* monoclinic Co₂Ni₄Cu₃Pt (C2, No. 5): PBEsol net spin moment 0.52 μB/atom
* monoclinic tungsten diphosphide, Cd replacing W, 1-in-12 replacement: optB88-vdW density of states N(E) averaged over approximately EF ± 0.4 eV 0.330 states/eV per atom
* Na5AuBrCl3 (Cm): SOGGA ΔEf -1.35 eV atom⁻¹
* tetragonal VRh₂Ga (I4/mmm, No. 139): MACE-MPA-0 (machine-learned potential) mean atomic volume 13.8 Å³ per atom